Simulation summary

At the HSE level, BaSr3Ag4Se6 (Cm) shows a mean distance from Ba to its 11 nearest neighbours of 3.515 Å and a mean distance from Sr to its 11 nearest neighbours of 3.411 Å.